Computed values

When the reaction AlH3(N(CH3)3)* → AlH3* + N(CH3)3* on Al/Rh-terminated RhAl(110) precovered with 15.8 Al per nm² (1.01 nm² cell) is calculated with harmonic transition-state theory on rev-vdW-DF2 (remark: this method missed its lab check on clean surfaces' barriers; the barrier may be too high, as the path starts above the reactants' lowest state; the surface itself rearranges; may be too fast, as any rise to the separated fragments isn't counted), the log10 of the reaction probability per gas-surface collision at 300 °C is -0.2.
When the surface reaction CH₃OH_ads → CH₂OH_ads + H_ads on Mo(321) with 2.7 × 10¹⁴ cm⁻² of preadsorbed CH₂CHCH₂ (simulation cell of 1.11 nm² in the surface plane) is calculated with harmonic transition-state theory on optB88-vdW//rev-vdW-DF2 (remark: the same calculation in rev-vdW-DF2 missed its lab check on clean surfaces' barriers; the layer rearranges into a higher form than its reference, and a lower one may exist; any barrier to entering the layer is left out), the common logarithm of the reaction probability per surface collision from the gas phase at 300 °C, layer blocking not included is -3.9.
When the reaction Ru(CH2CHCH2)2(cod)* → Ru(CH2CHCH2)(CH2CHCH)(cod)* + H* on Ru(0001) precovered with 7.5 O per nm² (1.59 nm² cell, cod: 1,5-cyclooctadiene) is calculated with harmonic transition-state theory on r²SCAN+rVV10//rev-vdW-DF2 (remark: the same calculation in rev-vdW-DF2 missed its lab check on clean surfaces' barriers; any barrier to entering the layer is left out; may be too fast, as any rise to the separated fragments isn't counted), the common logarithm of the reaction probability per surface collision from the gas phase at 300 °C, layer blocking not included is 0.0.
When the reaction Rh(CH2CHCHCH2)(Cp)* → Rh(CH2CHCHCH2)* + (Cp)* on Rh(111) precovered with 10.2 O per nm² (simulation cell of 1.57 nm² in the surface plane) is calculated with harmonic transition-state theory on RPBE//rev-vdW-DF2 (remark: the saddle has no imaginary mode on a rigid slab; may be too fast, as any rise to the separated fragments isn't counted), the common logarithm of the reaction probability per surface collision from the gas phase at 300 °C, layer blocking not included is -18.2.
We ran harmonic transition-state theory on rev-vdW-DF2 on CH₃OH* decomposition to CH₃O* + H* over Ir(111) in the presence of coadsorbed ethylcyclopentadienyl (EtCp) at 1.9 nm⁻² (simulation cell of 1.61 nm² in the surface plane) (remark: this method missed its lab check on clean surfaces' barriers; any barrier to entering the layer is left out) and found that its common logarithm of the reaction probability per surface collision from the gas phase at 300 °C, layer blocking not included is -3.4.
When the splitting of surface-bound WO₂Cl₂ into adsorbed WO₂Cl and one chlorine adatom on the silicon-terminated (112) face of tetragonal WSi₂ precovered with 7.2 hydrogen atoms per square nanometer (simulation cell of 1.24 nm² in the surface plane) is calculated with harmonic transition-state theory on r²SCAN+rVV10//rev-vdW-DF2 (remark: the same calculation in rev-vdW-DF2 missed its lab check on clean surfaces' barriers; the saddle has no imaginary mode on a rigid slab; the layer rearranges into a higher form than its reference, and a lower one may exist; may be too fast, as any rise to the separated fragments isn't counted), the common logarithm of the reaction probability per surface collision from the gas phase at 300 °C, layer blocking not included is 0.0.
When the reaction SiH3Cl* → SiH2Cl* + H* on Si-terminated tetragonal MoSi2(112) precovered with 19.4 Mo per nm² (1.24 nm² cell) is calculated with harmonic transition-state theory on r²SCAN+rVV10//rev-vdW-DF2 (remark: the same calculation in rev-vdW-DF2 missed its lab check on clean surfaces' barriers; the path may rise further; only an estimate, as no saddle converged), the log10 of the reaction probability per gas-surface collision at 300 °C is 0.0.
When the splitting of SiH₃N(CH₃)₂* into N(CH₃)₂* and SiH₃* on the silicon-terminated (101̄2) face of TaSi₂ already carrying 7.9 adsorbed chlorine atoms per square nanometer (simulation cell of 1.53 nm² in the surface plane) is calculated with harmonic transition-state theory on r²SCAN+rVV10//rev-vdW-DF2 (remark: the same calculation in rev-vdW-DF2 missed its lab check on clean surfaces' barriers; the layer has a lower arrangement that the search missed; the surface itself rearranges; the layer rearranges into a higher form than its reference, and a lower one may exist; may include a further rebuilding of the surface; any barrier to entering the layer is left out; may be too fast, as any rise to the separated fragments isn't counted), the common logarithm of the reaction probability per surface collision from the gas phase at 300 °C, layer blocking not included is -7.5.
When the dissociation of adsorbed AlCl₃ into adsorbed AlCl₂ and Cl on N(CH₃)₂-precovered Al/Sc-terminated Al₃Sc(111) (4.3 N(CH₃)₂/nm²) (simulation cell of 1.16 nm² in the surface plane) is calculated with harmonic transition-state theory on r²SCAN+rVV10//rev-vdW-DF2 (remark: the same calculation in rev-vdW-DF2 missed its lab check on clean surfaces' barriers; the saddle has no imaginary mode on a rigid slab; the surface itself rearranges; may be too fast, as any rise to the separated fragments isn't counted), the common logarithm of the reaction probability per surface collision from the gas phase at 300 °C, layer blocking not included is 0.0.
When the reaction TiBr4* → TiBr3* + Br* on Al-terminated Al3Ti(110) precovered with 3.6 CH3CH(CH2)CH3 per nm² (1.4 nm² cell) is calculated with harmonic transition-state theory on rev-vdW-DF2 (remark: this method missed its lab check on clean surfaces' barriers; the layer rearranges into a higher form than its reference, and a lower one may exist; may be too fast, as any rise to the separated fragments isn't counted), the common logarithm of the reaction probability per surface collision from the gas phase at 300 °C, layer blocking not included is -8.8.
When the reaction NiCl2* → NiCl* + Cl* on Al/Ni-terminated NiAl(110) precovered with 12.8 Al per nm² (0.94 nm² cell) is calculated with harmonic transition-state theory on rev-vdW-DF2 (remark: this method missed its lab check on clean surfaces' barriers), the log10 of the reaction probability per gas-surface collision at 300 °C is 0.0.
When the reaction Ni(CH2CHCH2)(Cp)* → Ni(cyclo[CCHCHCHCH])(CH2CHCH2)* + H* on Ni/Si-terminated NiSi(111) precovered with 2.6 H per nm² (simulation cell of 1.16 nm² in the surface plane) is calculated with harmonic transition-state theory on RPBE//rev-vdW-DF2 (remark: the layer rearranges into a higher form than its reference, and a lower one may exist; any barrier to entering the layer is left out; may be too fast, as any rise to the separated fragments isn't counted), the common logarithm of the reaction probability per surface collision from the gas phase at 300 °C, layer blocking not included is -12.2.
When the reaction Ti(CH3)Cl3* → Ti(CH2)Cl3* + H* on Si-terminated C54-TiSi2(111) precovered with 17.6 H per nm² (1.36 nm² cell) is calculated with harmonic transition-state theory on rev-vdW-DF2 (remark: this method missed its lab check on clean surfaces' barriers; the layer has a lower arrangement that the search missed; the surface itself rearranges; the layer rearranges into a higher form than its reference, and a lower one may exist; the search may have missed a lower arrangement of the layer; may include a further rebuilding of the surface; may be too fast, as any rise to the separated fragments isn't counted), the common logarithm of the reaction probability per surface collision from the gas phase at 300 °C, layer blocking not included is -12.5.
We ran harmonic transition-state theory on rev-vdW-DF2 on AlH(CH₃)₂(ads) → Al(CH₃)₂(ads) + H(ads) on Al-terminated Al₃Ta(110), CH₃O-precovered at 8.6 nm⁻² (simulation cell of 1.4 nm² in the surface plane) (remark: this method missed its lab check on clean surfaces' barriers; the layer has a lower arrangement that the search missed; the surface itself rearranges; the layer rearranges into a higher form than its reference, and a lower one may exist; the barrier may be too low, as DFT didn't follow the whole path; any barrier to entering the layer is left out) and found that its common logarithm of the reaction probability per surface collision from the gas phase at 300 °C, layer blocking not included is -6.9.
We ran harmonic transition-state theory on optB88-vdW//rev-vdW-DF2 on the reaction SiCl4* → SiCl3* + Cl* on Si-terminated PtSi(011) (axes b < a < c) precovered with 5.7 Cl per nm² (simulation cell of 1.58 nm² in the surface plane) (remark: the same calculation in rev-vdW-DF2 missed its lab check on clean surfaces' barriers; the barrier may be too high, as the path starts above the reactants' lowest state; the saddle has no imaginary mode on a rigid slab; the layer rearranges into a higher form than its reference, and a lower one may exist; may be too fast, as any rise to the separated fragments isn't counted) and found that its common logarithm of the reaction probability per surface collision from the gas phase at 300 °C, layer blocking not included is -19.2.
We ran harmonic transition-state theory on RPBE//rev-vdW-DF2 on the reaction Ru(Me-amd)2(CO)2* → Ru(CH3NC(CH3)NCH2)(Me-amd)(CO)2* + H* on Al-terminated RuAl(100) precovered with 1.9 Me-amd per nm² (1.61 nm² cell, Me-amd: N,N'-dimethylacetamidinate) (remark: any barrier to entering the layer is left out; may be too fast, as any rise to the separated fragments isn't counted) and found that its common logarithm of the reaction probability per surface collision from the gas phase at 300 °C, layer blocking not included is -32.0.